Simulation summary

AuCrTe4 in P2/m was studied in r2SCAN+rVV10, where its Au–Te nearest-neighbor distance equals 2.69 Å and its Cr–Te nearest-neighbor distance equals 2.73 Å.

NiIrTeO6 in P-31c (temp. 600 K) was studied in r2SCAN+U, where its wavenumber below which vibrational modes carry 50% of the heat current equals 64 cm⁻¹ and its wavenumber below which vibrational modes carry 90% of the heat current equals 176 cm⁻¹.

Within r2SCAN meta-GGA, CuPtWO6 in Pc (temp. 300 K) is found to have a cubic force at classical thermal amplitudes (% of harmonic) of 14, a percent 4-phonon contribution to τ⁻¹ of heat-carrying phonons of 6 and a percent of lattice heat conduction due to interband phonon tunneling of 4.

Free holes in La2P3N7 in C2/c was studied in r2SCAN + spin-orbit coupling, where its maximum power factor divided by relaxation time at 300 K equals 19 ×10¹⁰ W/(m K² s), its maximum power factor divided by relaxation time at 600 K equals 28 ×10¹⁰ W/(m K² s) and its maximum power factor divided by relaxation time at 900 K equals 31 ×10¹⁰ W/(m K² s).

Within HSE06 + spin-orbit coupling, free holes in Ag2HgSnSeS3 in Cm is found to have a thermopower S with 1e+18 carriers/cm³ at 900 K of 455 μV K⁻¹, a thermopower S with 1e+19 carriers/cm³ at 900 K of 518 μV K⁻¹, a thermopower S with 1e+20 carriers/cm³ at 900 K of 330 μV K⁻¹ and a thermopower S with 1e+21 carriers/cm³ at 900 K of 163 μV K⁻¹.

Mg6TiO8 in Fm-3m (temp. 300 K) was studied in r2SCAN meta-GGA, where its cubic force at classical thermal amplitudes (% of harmonic) equals 14, its percent 4-phonon contribution to τ⁻¹ of heat-carrying phonons equals 4 and its percent of lattice heat conduction due to interband phonon tunneling equals 6.

Electrons as charge carriers in Cd2ZnTe3 in Cc was studied in r2SCAN + spin-orbit coupling, where its thermopower S with 1e+18 carriers/cm³ at 600 K equals -291 μV K⁻¹ and its thermopower S with 1e+19 carriers/cm³ at 600 K equals -123 μV K⁻¹.

Within r2SCAN+U, BaV3O8 in P21/m is found to have a Ba RMS displacement per axis at 298 K of 0.116 Å, a V RMS displacement per axis at 298 K of 0.078 Å and an O RMS displacement per axis at 298 K of 0.123 Å.

Within r2SCAN meta-GGA, Zr3O3N2 in Cm (at 600 K) is found to have a cutoff frequency for 50% of the phonon heat transport in 100 nm grains of 89 cm⁻¹ and a cutoff frequency for 90% of the phonon heat transport in 100 nm grains of 259 cm⁻¹.

Within r2SCAN meta-GGA, ZrAl3-type MnPd3 (temp. 300 K) is found to have a cubic force at classical thermal amplitudes (% of harmonic) of 18, a percent 4-phonon contribution to τ⁻¹ of heat-carrying phonons of 8 and a percent of lattice heat conduction due to interband phonon tunneling of 8.

Within r2SCAN+U, CaCrB3O7 in Cmme (temp. 300 K) is found to have a lattice thermal conductivity κL in the a direction of 9.1 W m⁻¹ K⁻¹, a b-axis lattice thermal conductivity of 9.6 W m⁻¹ K⁻¹ and a LTC along the c-axis of 12 W m⁻¹ K⁻¹.

In3AlP4 in P-43m was studied in r2SCAN meta-GGA, where its hole Fröhlich mass equals 0.69 m₀ and its electron effective mass in the Fröhlich model equals 0.14 m₀.

Within r2SCAN meta-GGA, La2NSeF in C2/m is found to have a La RMS displacement per axis at 0 K of 0.035 Å, a N RMS displacement per axis at 0 K of 0.058 Å, a Se RMS displacement per axis at 0 K of 0.047 Å and a F RMS displacement per axis at 0 K of 0.061 Å.

Within HSE06 + spin-orbit coupling, electrons as charge carriers in beta-antimony trioxide is found to have a thermopower S with 1e+18 carriers/cm³ at 900 K of -620 μV K⁻¹, a thermopower S with 1e+19 carriers/cm³ at 900 K of -422 μV K⁻¹, a thermopower S with 1e+20 carriers/cm³ at 900 K of -234 μV K⁻¹ and a thermopower S with 1e+21 carriers/cm³ at 900 K of -94 μV K⁻¹.

ZnNiTiO4 in Imma was studied in r2SCAN+U, where its vibrational free energy F_vib at T = 50 K equals 66 meV/atom, its vibrational free energy F_vib at T = 100 K equals 65 meV/atom, its vibrational free energy F_vib at T = 200 K equals 57 meV/atom, its vibrational free energy F_vib at T = 298 K equals 42 meV/atom, its vibrational free energy F_vib at T = 600 K equals -40 meV/atom and its vibrational free energy F_vib at T = 1000 K equals -205 meV/atom.

Within r2SCAN+rVV10, copper(I) iodide in P-3m1 is found to have a mean onsite force constant of the copper atoms of 43 N/m and a mean onsite force constant of the iodine atoms of 82 N/m.